r2SCAN+rVV10 run on CsC4O3SF9 (space group P21) finished: energy above hull = 148 meV/atom, cohesive energy = 4.51 eV/atom, density = 2.85 g/cm³
r2SCAN+U run on KZnMoF6 (space group Imma) finished: energy above hull = 39 meV/atom, density = 3.48 g/cm³